optB88-vdW//r²SCAN+rVV10 run on Co(0001) (clean surface), reaction MoCl5 → MoCl5* (between the inhibitors) at a full inhibitor layer of acetic acid (bound by AcOH → C2H3O2* + ½ H2; 6.8 per nm²), less one molecule per cell,, 1.47 nm² cell (remark: not checked against measurements; other bonds change too; the inhibitors move aside, over an unknown barrier) finished: final-state energy with products adsorbed, relative to reactants at infinite separation = -2.41 eV